Computed values

With r²SCAN, we obtain for O on C's site with added H near the interface of nitrided SiO2 on the polar faces of 4H-SiC (3.3 Å into the 4H-SiC from interface 1 (4H-SiC Si face (0001), SiO2 nitrided)) (remark: one site in one model; the same calculation in HSE06 missed its lab check) a transition level above valence band of 4H-SiC (+1/0) of 2.38 eV. With TASK, we obtain for interstitial C near the interface of Al2O3 on 4H-SiC(0001) (4.0 Å into the amorphous Al2O3 from interface 2, the C face, (000-1), of 4H-SiC against Al2O3, bonded to 1 Al + 2 O at charge +2, bonded to 5 Al at charge -4) (remark: one site in one model; a metastable level in HSE06; includes a wider rearrangement of the stack; not converged with the cell's size; its depth differs with its charge; the same calculation in HSE06 missed its lab check) a transition level above valence band of 4H-SiC (-1/-2) of 1.16 eV and a transition level above valence band of 4H-SiC (-2/-3) of 1.76 eV.